Formula; Symmetry; System; Theory; Remark; Result
S5 Se3 Sn4; P3m1; -; PET-MAD-S 1.6+D3(BJ) (machine-learned potential); -; incompressibility 38 GPa
C1 N5 Ti6; P2/m; uniaxial strain ∥ [010]: +1.5%; DFT (r2SCAN); -; "longest N–X distance (X = first-shell neighbor) 2.163 angstrom; average lateral strain -0.332 %"
double perovskite Sr2ZnWO6; P21/c; +2% (001) biaxial strain; DFT (LDA); doubtful; elastic strain energy 5.852 meV atom⁻¹
As1 Ga2 P1; Pmn21; -; GFN1-xTB (tight binding); -; "Hill-averaged shear modulus G_H 32.44 GPa; Hill Young's modulus E_H 83.04 GPa; ν_H 0.280; calculated Vickers hardness (empirical relation) 4.898 GPa; polycrystalline P-wave velocity 4.919 km/s; transverse elastic wave velocity in the polycrystal 2.719 km/s"